DFT results

r²SCAN run on the Σ3 (771)/(113)[1-10] asymmetric tilt grain boundary in diamond-cubic Ge (remark: a lower structure may exist) finished: shortest Ge-Ge distance = 2.40 Å